Computed values

thorium oxide sulfide (ThOS) (P4/nmm), temp. 600 K; r2SCAN; frequency below which phonons contribute 50% of κL: 63 cm^-1; frequency below which phonons contribute 90% of κL: 336 cm^-1